Calculated properties

According to LDA, the (100) surface of Y4SeSTe4 (Imm2) (8.9 Å film) has an IP of 4.34 eV. According to r2SCAN, a monoclinic Ga5AlAs6(010) slab (No. 8) (film thickness 6.1 Å) has an IP of 5.40 eV. At the PBEsol+D3(BJ) level, a 2H-aluminium phosphide(11-20) slab (film thickness 17.4 Å) shows an IP of 5.50 eV. According to PBEsol, a trigonal Al2InP2As(11-20) slab (No. 156) (film thickness 8.0 Å) has an IP of 5.50 eV. At the PBE level, an orthorhombic SnSiO4(010) slab (No. 65) (film thickness 6.5 Å) shows an IP of 7.51 eV. At the r2SCAN+rVV10 level, a sheet of monoclinic SnZrS4 (No. 10) (1L) shows an IP of 6.93 eV. At the r2SCAN+rVV10 level, a sheet of rhombohedral bismuth triselenide (2-layer slab) shows an IP of 5.88 eV. According to r2SCAN, a sheet of alpha-PbO (P4/nmm) (4 layers) has an IP of 4.28 eV. At the PBE+D3(BJ) level, a sheet of HfSSe (P3m1) (3 layers) shows an IP of 5.69 eV. According to PBE+D3(BJ), a sheet of ScSbSeTe2 (R3m) (1 layer) (remark: doubtful) has an IP of 5.69 eV. According to PBE, a tetragonal magnesium ditantalate(001) slab (No. 136) (film thickness 18.4 Å) has an IP of 7.30 eV. According to LDA, a 3C-carborundum(110) slab (9.2-Å-thick slab passivated with hydrogen) has an IP of 5.26 eV. According to PBE+D2, the (110) surface of Si2N2O (Cmc21) (14.2 Å film) has an IP of 6.69 eV. According to PBEsol, the (100) surface of LiCuS2 (Pnnm) (5.8 Å film) has an IP of 6.34 eV. At the PBEsol level, a cotunnite-type calcium difluoride(010) slab (film thickness 8.9 Å) shows an IP of 7.71 eV. In experiments on CaF2 (Fm-3m), the ionisation energy is 11.96 eV (printed as work function, counted from valence band top). At the HSE06 level, an orthorhombic cadmium monoantimonide(001) slab (No. 61) (film thickness 8.5 Å) shows an IP of 4.94 eV. At the HSE06@PBE level, a sheet of MgP2SnS6 (C2) (1 layer) shows an IP of 6.07 eV. According to PBE0@PBE, a tetragonal bismuth oxyselenide(101) slab (No. 139) (film thickness 11.1 Å) has an IP of 5.50 eV. Experiment gives Bi2O2Se (I4/mmm) an ionisation energy of 5.1 eV (n-type, valence band level). According to PBEsol, the (11-20) surface of KInS2 (R-3m) (5.8 Å film) has an IP of 4.58 eV. According to PBEsol, a trigonal stannic oxide(0001) slab (No. 154) (film thickness 8.3 Å) has an IP of 7.39 eV. Experimentally, SnO2 (P42/mnm) has an ionisation energy of 7.9 eV (valence band maximum relative to vacuum). At the HSE06@PBE level, a trigonal ZnCdSe2(11-20) slab (No. 156) (film thickness 6.2 Å) shows an IP of 6.46 eV. At the PBE level, the (001) surface of SrCuO2 (Cmcm) (8.0 Å film) shows an IP of 3.94 eV. At the SCAN level, the (101) surface of TlSe (I4/mcm) (10.3 Å film) (remark: doubtful: the cells may differ in a second way, such as a distortion that only some of them made, so their differences needn't come from the stated change) shows an IP of 5.18 eV. At the HSE06 level, a sheet of molybdenum(IV) selenide shows an IP of 5.73 eV. According to PBEsol, a monoclinic Ga3InN4(010) slab (No. 8) (film thickness 4.9 Å) has an IP of 5.49 eV. According to PBEsol+D3, the (10-10) surface of 4H-ZnS (P63mc) (10.0 Å film) has an IP of 5.94 eV. Experiment gives ZnS (phase not stated) an ionisation energy of 7.5 eV (photothreshold). At the r2SCAN level, a zinc-blende SiGe(110) slab (9.8-Å-thick slab passivated with hydrogen) shows an IP of 4.67 eV. According to LAK, a monoclinic GeSiO4(001) slab (No. 14) (film thickness 7.0 Å) has an IP of 7.60 eV. At the revPBE level, a rhombohedral Sn2CGe(11-20) slab (No. 160) (film thickness 3.9 Å) shows an IP of 4.45 eV. At the PW91 level, an orthorhombic ZnMg2O3(001) slab (No. 71) (film thickness 4.5 Å) shows an IP of 3.57 eV. At the PBEsol level, the (100) surface of HfVO4 (P21) (4.8 Å film) shows an IP of 5.12 eV. According to revPBE, a (001) film of cadmium(II) oxide (thickness ≈ 12 Å, Mg substituted for the outermost Cd) has an IP of 4.82 eV.